single zirconium adatom on suspended monolayer NbS2 (1H polytype) without defects | rev-vdW-DF2 (remark: the same calculation in r2SCAN+rVV10 missed its lab check) | E_bind at the most favourable binding site, free-atom reference, positive when bound: 8.02 eV | E_TS − E_free atom for penetration through the sheet: -4.68 eV | energy of the Zr atom at its global minimum site, bulk Zr as reference: -1.67 eV | relative energy of the pass-through transition state (zero: Zr atom in its bulk): 1.67 eV
clean RuAl(110), surface Al atom (bonded to 6 Ru and 4 Al, and to 2 Co of the adsorbate; 0.1 Å below the adsorbate-free surface's top heavy atom) beside reacted dicobalt hexacarbonyl tert-butylacetylene (split into C10H9Co2O4 (on Al and Ru), 2 × CO (on Ru) and H (on Ru)), adsorbed at an areal density of 1.00/nm² | PBEsol ΔSCF on r²SCAN+rVV10 geometries (remark: its lab check passed, but had no case like this; its calibration, in a metal, may not carry over; other products may be lower) | Al 2p3/2 binding energy (referenced to the Fermi level, calibrated to one measured line): 72.06 eV
SiGe (F-43m) with In on 0.926% of the Si sites (2.2×10²⁰ cm⁻³), ordered alloy, periodic array of neutral dopants, at the undoped r2SCAN lattice, no spin-orbit coupling | r²SCAN (remark: not checked against measurements) | Fermi level position below the valence band maximum: 0.125 eV | depth of the Fermi level below the CBM: 0.852 eV
wurtzite GaN (P63mc), B on Ga's site, charge +1, spin 1/2, about C3v symmetry, nucleus: Ga with 4 N at 1.93 to 1.94 Å, 1.93 Å from the atom with the most spin, mean of 3 alike | HSE | ⁶⁹Ga quadrupole coupling constant: 12.7 MHz | EFG asymmetry (V_xx − V_yy)/V_zz: 0.04 | atomic spin population (Voronoi partitioning): -0.005 electrons | integrated s spin density inside the atomic PAW sphere: -0.006 electrons | p-projected spin magnetization within the atom's PAW sphere: -0.011 electrons | N_d↑ − N_d↓ in the atom's PAW sphere: 0.009 electrons
gaseous TaH2F2⁻, singlet, anion of: difluorodihydridotantalum | ωB97X-D3(BJ) (remark: a ground state's spin is unsure) | Hirshfeld charge q(Ta): 0.04 e | Hirshfeld charge on each H atom: -0.21 e | Hirshfeld charge on each F atom: -0.30 e
clean Cu(111), C atom (bonded to 3 H and S) of intact adsorbed MeSH, adsorbed at an areal density of 1.14/nm² | r²SCAN ΔSCF on r²SCAN+rVV10 geometries (remark: not checked against measurements) | core-level C 1s binding-energy shift (relative to C bonded to 3 H and S in gaseous MeSH, after adding the adsorbate-free surface's work function): -1.38 eV | initial-state part of the C 1s shift (relative to C bonded to 3 H and S in gaseous MeSH, after adding the adsorbate-free surface's work function): 1.25 eV | final-state (screening) part of the C 1s shift (relative to C bonded to 3 H and S in gaseous MeSH, after adding the adsorbate-free surface's work function): -2.63 eV
rutile titania (No. 136), Li(Ti) | G₀W₀@r²SCAN + r²SCAN relaxation energies (remark: the host's gap is unsure; the carriers probably lie mostly on the host's atoms; not converged with the cell's size; not checked against measurements) | E(+1/0) - E_VBM: 0.40 eV
an NbOI2-type monolayer of NbOBr2, at -2% strain along the halogen-bridged axis with the other axis held, relaxed from a polar start | r²SCAN (remark: not checked against measurements) | lattice constant along the metal-oxygen chain axis: 3.885 Å | lattice constant along the halogen-bridged axis: 6.892 Å | distance between the top and bottom atomic planes: 4.23 angstrom | metal dimerization (long minus short metal-metal distance across the halogen bridges): 0.950 Å | in-plane 2D electric polarization: 150 pC/m | cation effective charge over the full polar displacement: 9.6 e
indium zinc oxide (amorphous, 1 In per 3 Zn), O atom (bonded to 2 In and 2 Zn; 2.19 Å from the defect) at interstitial H (charge +1; as a hydroxyl; nearest metals Zn at 2.4 Å, Zn at 2.4 Å, Zn at 2.4 Å, In at 2.5 Å and In at 2.7 Å) | r²SCAN (remark: not checked against measurements; a learned potential made the glass; without the cell's charged background, about 0.2 eV higher per unit of positive charge; with the core hole its sign may differ) | ΔE_B(O 1s, initial state) with respect to the pristine-film O average: 0.10 eV | initial-state O 1s core-level shift (CLS) from the same atom's binding energy in the pristine structure: 0.11 eV
rock salt Ga0.75Sc0.25N with Y on 2.08% of the cation sites, stress-free, one quasi-random Ga35Sc12YN48 cell | HSE06 on r²SCAN+rVV10 geometries (remark: this method missed its lab check) | calculated bandgap (counting any defect levels): 2.63 eV
Ga/V co-doped tetragonal Hf0.5Zr0.5O2 (P42/nmc) with 9.38% Ga and 9.38% V on the cation sites, fully relaxed, single Hf13Zr13Ga3V3O64 SQS | r²SCAN+rVV10 (remark: not checked against measurements; the tetragonal cell is distorted, and is tetragonal only on average) | ε_∞ (mean): 5.03
amorphous In-Ga-Zn-O (In:Ga:Zn = 2:1:1), In atom (bonded to 6 O; 3.15 Å from the defect) at interstitial H (charge -1; as a hydroxyl; nearest metals Zn at 2.1 Å, Zn at 2.3 Å, Ga at 2.3 Å, In at 2.7 Å and In at 3.0 Å) | r²SCAN (remark: not checked against measurements; a learned potential made the glass; it may ionize in a larger cell; metals trap two of the electrons, and in HSE06 such forms are almost never as stable as charge +1; without the cell's charged background, about 0.2 eV higher per unit of positive charge; with the core hole its sign may differ) | ΔE_B(In 1s, initial state) with respect to the pristine-film In average: -0.73 eV | initial-state In 1s core-level shift (CLS) from the same atom's binding energy in the pristine structure: -0.22 eV
wurtzite BeO with Zn on 41.7% of the cation sites, stress-free, one quasi-random Be28Zn20O48 cell, single domain | HSE (remark: not checked against measurements) | d33,f (clamped film, along c): 2.61 pm/V
low-density a-InGaZnO4 model with ρ = 4.75 g·cm⁻³, In atom (neighbours O at 2.04, 2.06, 2.20 and 2.25 Å; nearest metal In at 3.26 Å; 2.31 Å from the defect) with the most spin in its sphere at an O vacancy (charge +1; the missing O was bonded to 3 In; nearest metals In at 2.1 Å, In at 2.3 Å, In at 2.5 Å, Ga at 3.2 Å and Zn at 3.6 Å) | LAK on r²SCAN geometries (remark: a learned potential made the glass; it may ionize in a larger cell; this form is never the stable one in HSE06) | local s spin magnetization inside the PAW sphere: 0.047 electrons | p-projected spin density integrated over the atomic PAW sphere: 0.005 electrons | atomic d spin population ρ_d within the PAW radius: 0.006 electrons
the gas-phase ion-pair formation e⁻ + HfPh(OMe)3 → Hf(OMe)3⁺ + Ph⁻ + e⁻ | r²SCAN-D4//ωB97X-D3(BJ) (remark: not checked against measurements) | thermochemical reaction threshold ΔE(0 K): 8.71 eV
2H-tungsten diselenide (No. 194), Ta(W), Δμ_i = 0 for all elements, relative to the elemental phases | HSE (remark: a hybrid suits this metal reservoir poorly; not checked against measurements) | midgap formation energy: -1.45 eV | q minimizing the formation energy E_f(q) at E_F = E_g/2 above the VBM: -1 e | ΔE_f(q = 0) with the Fermi energy at the VBM: -0.86 eV | ΔE_f(q = -1) with the Fermi energy at the VBM: -0.69 eV
gaseous TeO2Cl2, name: dichlorodioxotellurium | ωB97M-V without VV10//ωB97X-D3(BJ) | μ: 2.43 D
neutral Ne atom interacting with a neutral In atom in vacuum, collision: head-on, energy: CM frame, electronic state: lowest found | scalar-relativistic PBE0 (remark: not checked against measurements) | minimum interatomic separation R_min in a collision at 1 eV: 2.093 angstrom | minimum interatomic separation R_min in a collision at 3 eV: 1.788 angstrom | minimum interatomic separation R_min in a collision at 10 eV: 1.486 angstrom | minimum interatomic separation R_min in a collision at 30 eV: 1.236 angstrom | minimum interatomic separation R_min in a collision at 100 eV: 0.971 angstrom | minimum interatomic separation R_min in a collision at 300 eV: 0.719 angstrom
YMgPd (P-62m), r2SCAN structure | r²SCAN + Boltzmann transport with a constant mean free path (remark: this method missed its lab check; the mean Hall coefficient's sign depends on the scattering that is assumed; the bands' parts of the mean Hall coefficient nearly cancel, so unequal scattering could change even its sign; so anisotropic that a polycrystal's value can lie far from the mean) | initial slope dρ_H/dB of the ordinary Hall resistivity for B ∥ a at 295 K (negative if electron-like): -0.859 ×10⁻¹⁰ m³/C | ordinary part of the weak-field Hall coefficient at 295 K for H//c (R_H < 0 if electron-like): 1.90 ×10⁻¹⁰ m³/C | orientationally averaged weak-field ordinary Hall coefficient at 295 K: 0.061 ×10⁻¹⁰ m³/C
platinum (Pt) (No. 225), isolated 2.94 nm thick (100) slab, thickness 15 ML, temperature 300 K, current direction [011], resolved by atomic-sphere weights | GGA-PBEsol | G_surf/G_total (ballistic, surface states having over 75% of their weight within 5 Å of the surface): 5 %
phenol adsorbed on fluorinated α-Al2O3(0001), with 15.3 bridging F per nm², molecular adsorption, coverage 0.73 nm⁻² | r²SCAN+rVV10 | Bader charge on the adsorbate (net, positive for electron loss): 0.04 e | adsorption-induced change in vacuum level, ΔE_vac: 0.01 eV
Ru (P63/mmc), solute Al on the (0001) surface, unreconstructed, with the A step (close-packed, with a square microfacet), on the vicinal (01-19) surface with terraces 10.5 Å wide on average, between A and B steps in turn, one Al per 8.1 Å of step | r²SCAN+rVV10 on rescaled PBEsol geometries (remark: not checked against measurements) | step-edge binding energy E_b (most favourable terrace site to most favourable step site, positive for attraction to the step): 0.12 eV | change in step energy per unit length on moving Al from the terrace to the step: -15 meV/Å | log10 of the step-to-terrace site occupancy ratio (most stable site of each, dilute Boltzmann estimate at 25 °C): 2.1 | log10 of the step-to-terrace site occupancy ratio (most stable site of each, dilute Boltzmann estimate at 200 °C): 1.3 | log10 of the step-to-terrace site occupancy ratio (most stable site of each, dilute Boltzmann estimate at 400 °C): 0.9
HfZrO4 (Pc), C on O's site next to N on O's site, polar orthorhombic phase, Hf and Zr in alternate (001) planes, charge +1, at a 4-fold site of O, C1 symmetry, atom: the defect's C, with 1 N, 2 Zr, 2 Hf and 2 O as neighbours | r²SCAN | largest eigenvalue of the on-site force-constant matrix (all other atoms held fixed): 48.1 eV/Å² | on-site force constant along the intermediate principal axis (all other atoms fixed): 20.1 eV/Å² | smallest eigenvalue of the on-site force-constant matrix with all other atoms held fixed: 6.59 eV/Å²
hydrogenated amorphous Si network (H12Si108) in which 10% of the atoms are H, one NO molecule | PBE0-D3(BJ) on r²SCAN+rVV10 geometries (remark: not checked against measurements; a learned potential made the glass; the search can miss sites where the gas takes an electron or reacts; for the intact gas, which may also react with the glass; in some cells the gas is partly an ion, which semilocal DFT favours) | solution energy E_sol at the lowest-energy site (gas-phase reference, negative = bound, median over 5 simulation cells): -0.13 eV